crystal & functional & remark & result \\
\hline
Pb(001) on LaAlO$_{3}$(11$\bar{2}$0) (rhombohedral perovskite type) & r2SCAN+rVV10 & this method failed a lab check: a work of adhesion's change between two substrates & ideal work of separation (W$_{sep}$) 0.480 J/m²; effective work of adhesion min(W$_{sep}$, 2γ_metal) 0.483 J/m²; contact angle 88.0 degrees \\
Sr$_{3}$SiO$_{5}$(101)/hexagonal CdSe(10$\bar{1}$0) & r2SCAN+rVV10 & - & separation work 0.879 J/m²; d$_{min}$ (film–substrate) 2.12 angstrom; interface dipole Δ -1.77 eV \\
KF(100)/Si(110), lattice match 2 & r2SCAN+rVV10 & - & separation work 0.549 J/m²; d$_{min}$ (film–substrate) 1.70 angstrom; interface dipole Δ -3.11 eV \\
SiGe(110)/KZnF$_{3}$(100), lattice match 2 & r2SCAN+rVV10 & - & separation work 0.962 J/m²; d$_{min}$ (film–substrate) 1.64 angstrom; interface dipole Δ 0.199 eV \\